First-principles data

ωB97M-V//ωB97X-D3(BJ) run on gaseous Rh(NMe2), name: (dimethylamido)rhodium finished: Rh 4d share of the orbital emptied by vertical ionization = 97 %, root-mean-square radius of the orbital emptied by vertical ionization = 1.0 Å